DFT results

hexagonal Ag3B in P6_322 / optB88-vdW / D(E) averaged from about 0.2 eV below to about 0.2 eV above E_F: 0.145 states/eV per atom
cubic ZrPtRuZn in F-43m / DFT (r2SCAN) / lowest zone-centre optic mode frequency (negative when imaginary): 155.8 cm⁻¹
hexagonal Ba3Sr3As4P2 in P-62m / DFT-PBEsol / calculated bandgap: 0.3 eV
hexagonal Hf2Ti2Al3 in P6/mmm / DFT (r2SCAN) / ρ_ab (phonon-limited, 300 K): 40.42 micro-ohm cm / ρ_c (phonon-limited, 300 K): 13.08 micro-ohm cm / λ_ep: 0.217 / electron mean free path at 300 K: 9.262 nm
HfTe2 in P63mc / PET-OMAD-S (machine-learned potential) (remark: doubtful: it includes the strain energy of another functional's geometry) / ΔH_f: -0.8 eV per atom
rhombohedral Ba2SiAl in R3m / DFT-PBEsol / ΔH_f: -0.3 eV per atom
In4GaP3Sb2 in Imm2 / DFT-PBEsol / mean atomic volume: 28 A^3/atom
Zn3CdHg2Se4Te2 in Cm / Stillinger-Weber (force field) / compression modulus: 59 GPa